Ga7N3As4 (space group R3), neutral Ga vacancy (site 1 of 3), 42-atom cell, from the pure elements by DFT (PBEsol) (remark: doubtful) -> energy of formation 2.38 eV